DFT results

DFT (PBEsol) gives Nb4HgAlC2 (Amm2, No. 38) a V/N of 14.9 Å³/atom. hybrid DFT (HSE06) gives a neutral Ni vacancy (6-fold site) in W4Ni9 (R-3m) (52-atom cell) a DOS within ~0.4 eV of EF of 0.714 states/eV per atom. DFT-LDA gives a substitutional Te impurity at the Ag site in AgC2N3 (Pnma, No. 62) (site fraction 1/8) (remark: doubtful: it includes the strain energy of another functional's geometry) an energy of substitution of 1.87 eV. HISS gives the (001) surface of BaTiS4 (C2/c, No. 15) (13.9 Å thick film) a calculated minimum direct energy gap of 2.831 eV. DFT-LDA predicts that a sheet of HgTlF6 (P-1, No. 2) (2-layer stack) has an E_vac − EF of 9.14 eV. GAM gives Cd3Zn2Te5 (Cm, No. 8) a hole effective mass (harmonic mean over directions) of 0.163 m_0. hybrid DFT (HSE06) predicts that the (010) surface of BaCaO2 (Pnma, No. 62) (5.5 Å thick film) has a calculated minimum direct energy gap of 2.454 eV. DFT (r2SCAN) predicts that a substitutional Co impurity at the Ni site (site 1 of 3) in Ni7Ge (P-6m2, No. 187) (7.14% Co doping) has a DOS within ~0.4 eV of EF of 1.025 states/eV per atom, an electron spin polarization in an energy window around EF of -62.11 %, a net spin magnetic moment per cell of 9.092 μ_B and a largest on-site spin moment of 2.118 μ_B. PET-OMat-S (machine-learned potential) gives LaScMn6Rh6P8 (P-6m2, No. 187) a V/N of 13.7 Å³/atom. HSEsol gives the (11-20) surface of BaIrAlO6 (P312, No. 149) (5.1 Å thick film) (remark: doubtful: it includes the strain energy of another functional's geometry) a surface energy per unit area of 0.56 J/m2. WC gives the (010) surface of Cu2ZnSiS3Te (Cm, No. 8) (11.3 Å thick film) (remark: doubtful: it includes the strain energy of another functional's geometry) a surface energy per unit area of 0.49 J/m2. hybrid DFT (HSE06) gives the (11-20) surface of La3N2S (P-3m1, No. 164) (5.7 Å thick film) a DOS within ~0.2 eV of EF of 0.447 states/eV per atom. hybrid DFT (HSE06) gives the (001) surface of celestine (SrSO4) (Pnma) (6.9 Å film) an IP of 8.31 eV. SCAN+rVV10 predicts that Sc2PAs (R-3m, No. 166) (remark: doubtful: it includes the strain energy of another functional's geometry) has an enthalpy of formation of -1.62 eV/atom. DFT (r2SCAN) gives the (11-20) surface of In2Al2N3P (P3m1, No. 156) (8.5 Å thick film) an IP of 4.72 eV. HISS predicts that the (100) surface of Cd5S3Te2 (Imm2, No. 44) (4.3 Å thick film) has a CBM depth below vacuum of 3.28 eV. vdW-DF3-opt2 gives the (001) surface of YScIr (Pnma, No. 62) (8.6 Å thick film) (remark: doubtful: it includes the strain energy of another functional's geometry) a surface energy per unit area of 1.27 J/m2. DFT (r2SCAN) predicts that S substituting for Se (site 1 of 2) in MnSe (R-3m) (1 in 12) (remark: not the ground state) has a DOS within ~0.4 eV of EF of 0.435 states/eV per atom, an electron spin polarization in an energy window around EF of 15.38 %, a net spin magnetic moment per cell of 56.32 μ_B and a largest on-site spin moment of 4.299 μ_B. r2SCAN+SOC gives a substitutional Cd impurity at the Cu site in Ba2AuCuAs2 (P-6m2, No. 187) (site fraction 1/4) a DOS within ~0.4 eV of EF of 0.298 states/eV per atom. PBEsol0 predicts that a neutral Se vacancy defect (site 2 of 6) in MgCd2Zn3Se6 (P3m1, No. 156) (36 atoms per supercell) has a calculated widest gap in the density of states around EF of 2.698 eV and a calculated occupied-unoccupied gap of 2.698 eV. DFT (PBEsol) gives a neutral Pt vacancy defect (7-fold site) in Ba3Pt7Cu2 (R-3m, No. 166) (36-atom supercell, referenced to the pure elements) a ΔEf of 1.78 eV. r2SCAN+rVV10 gives IrRuNi6Ge2Si6 (R3, No. 146) (remark: doubtful: it includes the strain energy of another functional's geometry) a ΔH_mix relative to RuNi3GeSi3 (R3) and IrNi3GeSi3 (R3) of -2.680 meV per atom. r2SCAN+SOC gives a neutral Zn vacancy defect (site 2 of 3) in Pt2Cu3Zn3 (Pmmm, No. 47) (32 atoms per supercell) a DOS within ~0.4 eV of EF of 0.264 states/eV per atom. PBEsol+SOC gives the (001) surface of UPt (Cmcm, No. 63) (6.0 Å thick film) (remark: doubtful) a DOS within ~0.2 eV of EF of 2.861 states/eV per atom, a largest on-site spin moment of 1.200 μ_B and a maximum absolute m_orb over all atomic sites of 1.017 μ_B. DFT (PBEsol) predicts that the (110) surface of Tl2TeCl2Br4 (C2/m) (11.9 Å film) has a CBM depth below vacuum of 4.32 eV. DFT (r2SCAN) gives a substitutional Ti impurity at the Sb site in CuSbF6 (Fm-3m, No. 225) (site fraction 1/4) an energy of substitution of -6.29 eV. DFT (r2SCAN) predicts that V4Ru3Co (P4/mmm, No. 123) has a cell parameter a of 2.985 Å and a cell parameter along the c axis of 11.75 Å. DFT (PBEsol) gives La6AgGa (I4/mmm) a V/N of 29.8 Å³/atom. GAM gives FeCu2Co2Pt4 (Cm, No. 8) a DOS within ~0.4 eV of EF of 0.916 states/eV per atom, an electron spin polarization in an energy window around EF of -66.89 % and a largest on-site spin moment of 3.150 μ_B. HSE12 gives Sn substituting for Al in Co2AlSi2 (P-3m1) (1 in 9) a DOS within ~0.4 eV of EF of 0.204 states/eV per atom. DFT (r2SCAN) gives a neutral Ti vacancy defect in TiMnFe2Ir2Al2 (P-4m2, No. 115) (32-atom supercell, referenced to the pure elements) (remark: doubtful) a ΔEf of 3.19 eV. DFT-LDA predicts that double perovskite Sr2CuOsO6 has a DOS within ~0.2 eV of EF of 0.759 states/eV per atom and a largest on-site spin moment of 0.001 μ_B.